Calculated properties

Pm3̄m NdZn(110)/I4₁/amd TiO₂(101) interface by r2SCAN+rVV10 => d_min (film–substrate) 2.23 angstrom, interface dipole potential -1.57 eV